added Cu atom in a-TaB2, relaxed from the largest voids, site-averaged by PBEsol on r²SCAN geometries (remark: the same calculation in r2SCAN missed its lab check; a learned potential made the glass; other atoms move most in some hops; single hops understate the barrier to diffusion) → E_m of the easiest single hop 1.82 eV, solution energy at the easiest hop's saddle against bulk Cu 2.19 eV
an extra Mo atom in amorphous W4N, relaxed from the largest voids, mean over sites by RPBE on r²SCAN geometries (remark: the same calculation in r2SCAN missed its lab check; a learned potential made the glass; other atoms move most in some hops; single hops understate the barrier to diffusion) → E_m of the easiest single hop 1.54 eV, solution energy at the easiest hop's saddle against bulk Mo 2.39 eV
added Li atom in a-Ru50Ta50, relaxed from the largest voids, site-averaged by PBEsol on r²SCAN geometries (remark: the same calculation in r2SCAN missed its lab check; a learned potential made the glass; some hops end in hardly any well; single hops understate the barrier to diffusion) → E_m of the easiest single hop 0.88 eV
added Ir atom in a-MoN, relaxed from the largest voids, site-averaged by RPBE on r²SCAN geometries (remark: the same calculation in r2SCAN missed its lab check; a learned potential made the glass; single hops understate the barrier to diffusion) → E_m of the easiest single hop 1.20 eV, solution energy at the easiest hop's saddle against bulk Ir 2.50 eV
an extra Al atom in amorphous Ti35Al15N50, relaxed from the largest voids, mean over sites by PBEsol on r²SCAN geometries (remark: the same calculation in r2SCAN missed its lab check; a learned potential made the glass; single hops understate the barrier to diffusion) → E_m of the easiest single hop 1.16 eV, solution energy at the easiest hop's saddle against bulk Al 1.19 eV
added Ir atom in a-W50Si20N30, relaxed from the largest voids, site-averaged by r2SCAN meta-GGA (remark: this method missed its lab check; a learned potential made the glass; single hops understate the barrier to diffusion) → E_m of the easiest single hop 1.40 eV, solution energy at the easiest hop's saddle against bulk Ir 1.79 eV
added Ti atom in a-TaN, relaxed from the largest voids, site-averaged by RPBE on r²SCAN geometries (remark: the same calculation in r2SCAN missed its lab check; a learned potential made the glass; single hops understate the barrier to diffusion) → E_m of the easiest single hop 1.50 eV, solution energy at the easiest hop's saddle against bulk Ti 0.74 eV
added Pd atom in a-TaN, relaxed from the largest voids, site-averaged by r2SCAN meta-GGA (remark: this method missed its lab check; a learned potential made the glass; the glass settled further at some sites; single hops understate the barrier to diffusion) → E_m of the easiest single hop 1.98 eV, solution energy at the easiest hop's saddle against bulk Pd 2.48 eV
added Y atom in a-Ta36Si14N50, relaxed from the largest voids, site-averaged by r2SCAN meta-GGA (remark: this method missed its lab check; a learned potential made the glass; the glass settled further at some sites; other atoms move most in some hops; single hops understate the barrier to diffusion) → E_m of the easiest single hop 2.66 eV, solution energy at the easiest hop's saddle against bulk Y 0.58 eV
added Na atom in a-W2N, relaxed from the largest voids, site-averaged by PBEsol on r²SCAN geometries (remark: the same calculation in r2SCAN missed its lab check; a learned potential made the glass; other atoms move most in some hops; single hops understate the barrier to diffusion) → E_m of the easiest single hop 1.75 eV, solution energy at the easiest hop's saddle against bulk Na 2.63 eV
added Li atom in a-WN, relaxed from the largest voids, site-averaged by RPBE on r²SCAN geometries (remark: the same calculation in r2SCAN missed its lab check; a learned potential made the glass; single hops understate the barrier to diffusion) → E_m of the easiest single hop 1.35 eV, solution energy at the easiest hop's saddle against bulk Li 0.38 eV
added Ag atom in a-Ru80P20, relaxed from the largest voids, site-averaged by PBEsol on r²SCAN geometries (remark: the same calculation in r2SCAN missed its lab check; a learned potential made the glass; single hops understate the barrier to diffusion) → E_m of the easiest single hop 1.82 eV
added Rh atom in a-NbN, relaxed from the largest voids, site-averaged by RPBE on r²SCAN geometries (remark: the same calculation in r2SCAN missed its lab check; a learned potential made the glass; the glass settled further at some sites; single hops understate the barrier to diffusion) → E_m of the easiest single hop 1.63 eV, solution energy at the easiest hop's saddle against bulk Rh 1.96 eV
added Ag atom in a-Ta50Si20N30, relaxed from the largest voids, site-averaged by r2SCAN meta-GGA (remark: this method missed its lab check; a learned potential made the glass; the glass settled further at some sites; single hops understate the barrier to diffusion) → E_m of the easiest single hop 1.90 eV, solution energy at the easiest hop's saddle against bulk Ag 3.14 eV
an extra Au atom in amorphous Ta50N32O18, relaxed from the largest voids, mean over sites by RPBE on r²SCAN geometries (remark: the same calculation in r2SCAN missed its lab check; a learned potential made the glass; single hops understate the barrier to diffusion) → E_m of the easiest single hop 2.47 eV, solution energy at the easiest hop's saddle against bulk Au 3.66 eV
added Ge atom in a-WN, relaxed from the largest voids, site-averaged by RPBE on r²SCAN geometries (remark: the same calculation in r2SCAN missed its lab check; a learned potential made the glass; some hops end in hardly any well; single hops understate the barrier to diffusion) → E_m of the easiest single hop 1.57 eV, solution energy at the easiest hop's saddle against bulk Ge 2.98 eV